Within SevenNet-0 (machine-learned potential), Ge9Si11P in #8 (intermediate pair configuration) is found to have a pairwise interaction energy ΔE_int (positive = repulsive) of 0.028 eV.

Y7TiN8 in #8 (pair in the far arrangement) was studied in CHGNet 0.3.0 (machine-learned potential), where its pairwise interaction energy ΔE_int (positive = repulsive) equals -0.029 eV.

Within GFN1-xTB (tight binding), Ge3Si8P in #1 (intermediate pair configuration) (remark: doubtful: the cells may differ in a second way, such as a distortion that only some of them made, so their differences needn't come from the stated change) is found to have a pairwise interaction energy ΔE_int (positive = repulsive) of -0.107 eV.

Ge3Sc6Sb6As2Te19 in #8 (near configuration) was studied in rVV10, where its pairwise interaction energy ΔE_int (positive = repulsive) equals -0.982 eV.

CdIn6As4Sb3 in #1 (pair in the far arrangement) was studied in PBE, where its pairwise interaction energy ΔE_int (positive = repulsive) equals 0.079 eV.

Within r2SCAN, HfNb8N9 in #109 (pair in the far arrangement) is found to have a pairwise interaction energy ΔE_int (positive = repulsive) of 0.045 eV.

Li21Al2Ga12 in P-1 (close pair) was studied in PET-MAD-S 1.6 (machine-learned potential), where its pairwise interaction energy ΔE_int (positive = repulsive) equals 0.019 eV.

Y4Sc2In2SN7 in #44 (pair in the far arrangement) was studied in PBEsol (remark: doubtful), where its pairwise interaction energy ΔE_int (positive = repulsive) equals 0.166 eV.

B2Si13Sn15 in #1 (intermediate pair configuration) was studied in r2SCAN (remark: doubtful), where its pairwise interaction energy ΔE_int (positive = repulsive) equals 0.056 eV.

Bi2V2O7Cl in #1 (near configuration) was studied in r²SCAN+rVV10 (remark: doubtful: it includes the strain energy of another functional's geometry), where its pairwise interaction energy ΔE_int (positive = repulsive) equals -0.228 eV.

Ge3Si3SeN7 in #146 (pair in the far arrangement) was studied in PBEsol, where its pairwise interaction energy ΔE_int (positive = repulsive) equals -0.013 eV.

Zr3Ti10Mo2N15 in #12 (pair in the far arrangement) was studied in PET-MAD-S 1.6 (machine-learned potential), where its pairwise interaction energy ΔE_int (positive = repulsive) equals 0.135 eV.